First-principles data

- wurtzite aluminium nitride, complex of a C substitutional on N and a Ga substitutional on Al, charge +1, spin 1, about C1 symmetry, nucleus: Al with 3 N at 1.85 Å and 1 C at 2.15 Å, 2.15 Å from the atom with the most spin: r2SCAN on HSE06 geometries ²⁷Al CQ 16.9 MHz, net unpaired spin inside the atomic Voronoi polyhedron 0.066 electrons